Simulation summary

* Si-Si cleavage reaction between F⁻(aq) and the SiF3-SiH2F cluster model of silicon, explicit solvation by 3 further H2O, 1 mol dm⁻³ etchant, associative mechanism as an alternative to the lowest route found: ωB97M-V/C-PCM//B3LYP-D4 (remark: this method missed its lab check; rough, as a constrained structure stands in for a saddle) free energy of activation ΔG_act (25 °C, max. rise from reactants or any prior minimum) 79.6 kJ mol⁻¹
* HF2⁻-induced rupture of the Si–Si bond in the model silicon cluster SiF3-SiF3 in water, with 3 extra explicit water molecules and 1 M etchant, via an associative route: ωB97M-V/C-PCM//B3LYP-D4 (remark: this method missed its lab check) free energy of activation ΔG_act (25 °C, max. rise from reactants or any prior minimum) 32.9 kJ mol⁻¹, log10 of the per-bond transition state theory rate in s⁻¹ at 25 °C in 1 M etchant 7.0
* aqueous cleavage of the Si-Ge bond of Si(OH)-Ge at a corner of a ten-atom cage cut from silicon and capped with H, as on a (111) face, with Si elsewhere (a cluster model of SiGe) by F⁻, with 3 extra explicit water molecules and 1 M etchant, via an associative route: ωB97M-V/SMD//B3LYP-D4 (remark: this method missed its lab check; ωB97M-V's barriers for Ge and SiGe are far above those from measured etch rates) free energy of activation ΔG_act (25 °C, max. rise from reactants or any prior minimum) 55.6 kJ mol⁻¹, log10 of the per-bond transition state theory rate in s⁻¹ at 25 °C in 1 M etchant 3.1, log_10 of the per-bond second-order Eyring rate constant (M⁻¹ s⁻¹) at 25 °C in the dilute limit 3.1
* the aqueous cleavage of the Si-As bond of SiF3-AsH2 (a cluster model of arsenic-doped silicon) by water, 3 further explicit waters, in pure water, associative path: PBE0-D3(BJ)/SMD//B3LYP-D4 (remark: this method missed its lab check) free energy of activation ΔG_act (25 °C, max. rise from reactants or any prior minimum) 44.0 kJ mol⁻¹, log10 of the reaction rate per bond in 1/s from the Eyring equation for pure water at 25 °C 5.1
* acid hydrolysis of the Si–N bond of SiF2-NH in the SiF2NH(SiH2NH)3 ring (silicon nitride cluster model) with H3O⁺ in aqueous solution, explicit solvation by 3 further H2O, 1 mol dm⁻³ etchant, associative mechanism as an alternative to the lowest route found: PBE0-D3(BJ)/SMD//B3LYP-D4 (remark: this method missed its lab check; a structure keeps a stray imaginary mode; ωB97M-V's Si-N barriers are far below those from measured etch rates) free energy of activation ΔG_act (25 °C, max. rise from reactants or any prior minimum) 57.6 kJ mol⁻¹
* reaction Ge(GeH3)(OH)2-GeH3 + H2O (Ge-Ge cleavage, aqueous, Ge cluster model), no further explicit waters, etchant at 1 mol/L, direct path with no adduct: ωB97M-V/SMD//B3LYP-D4 (remark: this method missed its lab check; ωB97M-V's barriers for Ge and SiGe are far above those from measured etch rates) free energy of activation ΔG_act (25 °C, max. rise from reactants or any prior minimum) 163.2 kJ mol⁻¹, log10 of the reaction rate per bond in 1/s from the Eyring equation for pure water at 25 °C -15.8
* wet-chemical oxidation of the Si-H bond of SiH3-H by H2O2 with added HCl in aqueous solution, one-step oxidation mechanism, with 3 additional explicit waters, etchant as a preformed complex at 1 M: ωB97M-V/SMD//B3LYP-D4 (remark: this method missed its lab check) free energy of activation ΔG_act (25 °C, max. rise from reactants or any prior minimum) 147.7 kJ mol⁻¹, log₁₀(k_TST/s⁻¹) per bond (25 °C, [preassociated etchant] = 1 M) -13.1
* aqueous cleavage of the Si-C bond of Si(OH)2F-CH2SiH3 (a cluster model of SiC or SiCO) by water (helped by ethylenediamine), explicit solvation by 3 further H2O, 1 mol dm⁻³ etchant, associative mechanism as an alternative to the lowest route found: PBE0-D3(BJ)/SMD//B3LYP-D4 (remark: this method missed its lab check) free energy of activation ΔG_act (25 °C, max. rise from reactants or any prior minimum) 119.0 kJ mol⁻¹
* the aqueous cleavage of the Si-H bond of SiH2(GeH3)-H (a cluster model of SiGe) by HF with H3O⁺, 3 further explicit waters, etchant at 1 mol/L, its parts already together, direct path with no adduct: ωB97M-V/C-PCM//B3LYP-D4 (remark: this method missed its lab check) free energy of activation ΔG_act (25 °C, max. rise from reactants or any prior minimum) 111.2 kJ mol⁻¹, log₁₀(k_TST/s⁻¹) per bond (25 °C, [preassociated etchant] = 1 M) -6.7
* HF2⁻/NH4⁺ etching of the Ge-H bond of the Ge(SiH3)3-H cluster (model for SiGe) in water, direct reaction with 1 M pre-associated etchant without forming an adduct, 3 extra explicit solvent waters: r²SCAN-D4/SMD//B3LYP-D4 (remark: this method missed its lab check; ωB97M-V's barriers for Ge and SiGe are far above those from measured etch rates) free energy of activation ΔG_act (25 °C, max. rise from reactants or any prior minimum) 125.0 kJ mol⁻¹, log₁₀(k_TST/s⁻¹) per bond (25 °C, [preassociated etchant] = 1 M) -9.1
* B–O bond cleavage in B(OH)2-OSi(OH)3 (a borosilicate glass cluster model) by H3PO4 in aqueous solution, with 4 extra explicit water molecules and 1 M etchant, via an associative route: ωB97M-V/C-PCM//B3LYP-D4 (remark: this method missed its lab check) free energy of activation ΔG_act (25 °C, max. rise from reactants or any prior minimum) 55.3 kJ mol⁻¹, log10 of the per-bond transition state theory rate in s⁻¹ at 25 °C in 1 M etchant 3.1
* Si–N scission of a water-solvated silicon nitride cluster (Si(NHSiH3)2(NH2)-NHSiH3) by H3PO4 in combination with the H3O⁺ cation, reactants plus 3 explicit H2O, preformed etchant complex conc. 1 M, associative mechanism, alt. to lowest path found: PBE0-D3(BJ)/SMD//B3LYP-D4 (remark: this method missed its lab check; rough, as a constrained structure stands in for a saddle; ωB97M-V's Si-N barriers are far below those from measured etch rates) free energy of activation ΔG_act (25 °C, max. rise from reactants or any prior minimum) 49.7 kJ mol⁻¹
* attack of water on SiF3-OGa(OH)2(H2O) (a cluster representing gallium silicate) that breaks the Si–O bond in aqueous solution, model with 3 extra explicit waters, reacting associatively in pure water: PBE0-D3(BJ)/SMD//B3LYP-D4 (remark: this method missed its lab check; the metal has fewer neighbors than in many solids, so may react far more easily than its film; the metal may hold too few waters; forms with a further bridge, which can be much lower, were left out) free energy of activation ΔG_act (25 °C, max. rise from reactants or any prior minimum) 42.1 kJ mol⁻¹, log10 of the reaction rate per bond in 1/s from the Eyring equation for pure water at 25 °C 5.4
* breaking of the Si-N bond by F⁻(aq) in silicon nitride modeled as the cluster Si(NH2)3-NH2, with 6 extra explicit water molecules and 1 M etchant, via an associative route: ωB97M-V/SMD//B3LYP-D4 (remark: this method missed its lab check; ωB97M-V's Si-N barriers are far below those from measured etch rates) free energy of activation ΔG_act (25 °C, max. rise from reactants or any prior minimum) 44.3 kJ mol⁻¹, log10 of the per-bond transition state theory rate in s⁻¹ at 25 °C in 1 M etchant 5.0, log_10 of the per-bond second-order Eyring rate constant (M⁻¹ s⁻¹) at 25 °C in the dilute limit 5.0
* wet-etch step in which aqueous OH⁻ breaks the Ge-Si bond of the SiGe cluster model Ge(SiH3)(OH)2-SiH3, with 2 extra explicit water molecules and 1 M etchant, via an associative route: ωB97M-V/SMD//B3LYP-D4 (remark: this method missed its lab check; ωB97M-V's barriers for Ge and SiGe are far above those from measured etch rates) free energy of activation ΔG_act (25 °C, max. rise from reactants or any prior minimum) 64.2 kJ mol⁻¹, log10 of the per-bond transition state theory rate in s⁻¹ at 25 °C in 1 M etchant 1.5, log_10 of the per-bond second-order Eyring rate constant (M⁻¹ s⁻¹) at 25 °C in the dilute limit 1.5
* the aqueous cleavage of the Si-C bond of SiF3-CH2NH2 (a cluster model of a low-k film, as made or after a plasma) by F⁻, 3 further explicit waters, etchant at 1 mol/L, associative path: LC-ωPBE-D3(BJ)/SMD//B3LYP-D4 (remark: this method missed its lab check) free energy of activation ΔG_act (25 °C, max. rise from reactants or any prior minimum) 127.9 kJ mol⁻¹, log10 of the per-bond transition state theory rate in s⁻¹ at 25 °C in 1 M etchant -9.6
* oxidation of Ga(OH)2(H2O)-AsH2 (cluster representation of GaAs) at its Ga–As bond by the aqueous H2O2/H3O⁺ system, +3 explicit H2O, [etchant] = 1 mol/L, preassociated, alternative to the lowest path, single-step oxidation: ωB97M-V/C-PCM//B3LYP-D4 (remark: this method missed its lab check; a closed shell was kept, though an open one is lower; probably too high, as this functional overestimates saddles with a long O-O bond; the metal has fewer neighbors than in many solids, so may react far more easily than its film; the metal may hold too few waters; ωB97M-V's barriers on metals are below measured ones) free energy of activation ΔG_act (25 °C, max. rise from reactants or any prior minimum) 111.6 kJ mol⁻¹
* aqueous cleavage of the Ge-Si bond of Ge(OH)2-Si on an edge of a ten-atom cage cut from silicon and capped with H, as on a (100) face, with Si elsewhere (a cluster model of SiGe) by F⁻, with 3 extra explicit water molecules and 1 M etchant, via an associative route: ωB97M-V/C-PCM//B3LYP-D4 (remark: this method missed its lab check; ωB97M-V's barriers for Ge and SiGe are far above those from measured etch rates) free energy of activation ΔG_act (25 °C, max. rise from reactants or any prior minimum) 106.4 kJ mol⁻¹, log10 of the per-bond transition state theory rate in s⁻¹ at 25 °C in 1 M etchant -5.8
* aqueous-phase Si-N cleavage by HF + HCl in Si(NH2)(OH)2-NH2 (SiN cluster model), 3 more waters included explicitly, 1 mol dm⁻³ etchant with its components already associated, proceeds associatively: ωB97M-V/SMD//B3LYP-D4 (remark: this method missed its lab check; ωB97M-V's Si-N barriers are far below those from measured etch rates) free energy of activation ΔG_act (25 °C, max. rise from reactants or any prior minimum) 40.9 kJ mol⁻¹, log₁₀(k_TST/s⁻¹) per bond (25 °C, [preassociated etchant] = 1 M) 5.6
* water-induced Si–Si bond scission in the Si(OH)3-SiF3 cluster model of silicon in aqueous solution, model with 3 extra explicit waters, reacting associatively in pure water: r²SCAN-D4/SMD//B3LYP-D4 (remark: this method missed its lab check) free energy of activation ΔG_act (25 °C, max. rise from reactants or any prior minimum) 60.6 kJ mol⁻¹, log10 of the reaction rate per bond in 1/s from the Eyring equation for pure water at 25 °C 2.2
* the aqueous cleavage of the Si-O bond of Si(OSiH3)(OH)F-OSiH3 (a cluster model of SiO2) by H2PO4⁻, 3 further explicit waters, etchant at 1 mol/L, associative path: ωB97M-V/SMD//B3LYP-D4 (remark: this method missed its lab check) free energy of activation ΔG_act (25 °C, max. rise from reactants or any prior minimum) 39.8 kJ mol⁻¹, log10 of the per-bond transition state theory rate in s⁻¹ at 25 °C in 1 M etchant 5.8, log_10 of the per-bond second-order Eyring rate constant (M⁻¹ s⁻¹) at 25 °C in the dilute limit 6.1
* Si-O bond breaking by H3PO4 in aqueous solution at the Si(OH)-O corner of a Si4O6 cage otherwise decorated with H, modelling SiO2, with 3 extra explicit water molecules and 1 M etchant, via an associative route: ωB97M-V/SMD//B3LYP-D4 (remark: this method missed its lab check) free energy of activation ΔG_act (25 °C, max. rise from reactants or any prior minimum) 58.3 kJ mol⁻¹, log10 of the per-bond transition state theory rate in s⁻¹ at 25 °C in 1 M etchant 2.6, log_10 of the per-bond second-order Eyring rate constant (M⁻¹ s⁻¹) at 25 °C in the dilute limit 2.6
* aqueous cleavage of the Si-Ge bond of SiH2-Ge on an edge of a ten-atom cage cut from silicon and capped with H, as on a (100) face, with Si elsewhere (a cluster model of SiGe) by F⁻, with 3 extra explicit water molecules and 1 M etchant, via an associative route: ωB97M-V/C-PCM//B3LYP-D4 (remark: this method missed its lab check; ωB97M-V's barriers for Ge and SiGe are far above those from measured etch rates) free energy of activation ΔG_act (25 °C, max. rise from reactants or any prior minimum) 77.5 kJ mol⁻¹, log10 of the per-bond transition state theory rate in s⁻¹ at 25 °C in 1 M etchant -0.8
* hydrolytic cleavage of the silicon–oxygen bond of the SiO2 model compound Si(OSiH3)(OH)2-OSiH3 by H3O⁺ in aqueous acid, with 2 extra explicit water molecules and 1 M etchant, via an associative route: DLPNO-CCSD(T)/CBS//B3LYP-D4 plus ωB97M-V/SMD solvation (remark: this method missed its lab check; probably too high, as the hydronium must stay beside the bond) free energy of activation ΔG_act (25 °C, max. rise from reactants or any prior minimum) 87.9 kJ mol⁻¹, log10 of the per-bond transition state theory rate in s⁻¹ at 25 °C in 1 M etchant -2.6